First-principles data

Q: What does DFT-PBEsol give for the band of the O-H stretch of OH bonded to Al (5 modes per cell) on hydroxylated α-Al2O3(1-102), with 4.1 terminal OH and 4.1 bridging OH per nm² (1.2 nm² cell)?
A: The average interatomic distance in the bonds that stretch is 0.969 Å.

Task: estimate the DFT-r2SCAN result for a Zn atom (neighbours O at 1.88, 1.92, 2.06 and 2.08 Å; nearest metal Zn at 3.03 Å; 2.51 Å from the defect) at interstitial H (charge +1; as a hydroxyl; nearest metals Zn at 2.5 Å, Ga at 2.5 Å, In at 2.6 Å, In at 3.4 Å and In at 3.4 Å) in amorphous InGaZnO$_{4}$ (a-InGaZnO$_{4}$) (remark: not checked against measurements; a learned potential made the glass; without the cell's charged background, about 0.2 eV higher per unit of positive charge; with the core hole its sign may differ).
Answer: initial-state ΔBE(Zn 1s) vs. the Zn mean in the defect-free film 0.04 eV and Zn 1s BE shift (initial state only, same atom, defective minus pristine) 0.52 eV

Task: estimate the r2SCAN+rVV10 result for the band of the rock of CH3 bonded to N (the highest in wavenumber of 4 such; 2 modes per cell) at the reacting site after the step N-H* + HfCp(NMe2)3 → N-Hf(C5H5)(NMe2)2* + HNMe2 on β-Si$_{3}$N$_{4}$(0001) functionalized with NH$_{2}$ at 6.0/nm² and NH at 6.0/nm² (slab model with a cell area of 1.5 nm²) (remark: the product may have lower forms).
Answer: contribution of the assigned motion to the band 68 %

Q: What does RPBE on rescaled rev-vdW-DF2 geometries give for the (110) face of tantalum with one magnesium atom incorporated substitutionally in its first atomic layer (remark: the same calculation in rev-vdW-DF2 missed its lab check on pure metals)?
A: The Mg_Ta defect formation energy with chemical potentials from solid Mg and solid Ta is -0.06 eV and the segregation energy ΔE$_{seg}$ referenced to a like site 4.6 Å beneath the surface (negative values favour this site) is -1.08 eV.

Q: What does RPBE on rescaled r2SCAN geometries give for a freestanding [10$\bar{1}$0]-oriented nanowire, 1.65 nm in diameter, of Os (osmium) (P6$_{3}$/mmc, no. 194) (72 atoms/cell, 300 K, I ∥ wire axis) (remark: not checked against measurements; the k-mesh may miscount a channel)?
A: The G$_{ball}$ (ΔE$_{F}$ = -0.2 eV) is 12.8 G₀, the G$_{ball}$ (ΔE$_{F}$ = -0.1 eV) is 13.8 G₀, the G$_{ball}$ (ΔE$_{F}$ = +0.1 eV) is 12.1 G₀ and the G$_{ball}$ (ΔE$_{F}$ = +0.2 eV) is 13.1 G₀.

Task: estimate the DFT-r2SCAN result for wurtzite Al0.75Sc0.25N with La on 16.7% of the cation sites ((0001) film at -2% biaxial strain, one quasi-random Al28Sc12La8N48 cell, uniform polarization reversal through the layered hexagonal structure) (remark: the same calculation in r2SCAN+rVV10 missed its lab check; real films switch at far lower fields).
Answer: theoretical intrinsic coercivity from the steepest slope of the polarization-reversal path, forward 39.5 MV/cm and ideal coercive field from the steepest point of the switching energy profile, backward 41.1 MV/cm

Task: estimate the PBE0-D3(BJ)/SMD//B3LYP-D4 result for HF attack on Si(OH)$_{3}$-CH$_{2}$SiH$_{3}$ (a cluster representing SiC or SiCO) in water leading to Si–C cleavage (1 further explicit water, etchant at 1 mol/L, an alternative to the lowest path found, direct path with no adduct) (remark: this method missed its lab check).
Answer: maximum Gibbs energy rise from the reactants or any minimum to a later transition state at 25 °C 177.3 kJ mol⁻¹

Task: estimate the ωB97M-V without VV10//ωB97X-D3(BJ) result for gaseous Mo(NtBu)2H2 (name: bis(tert-butylimido)dihydridomolybdenum).
Answer: permanent dipole moment (PDM) 2.18 D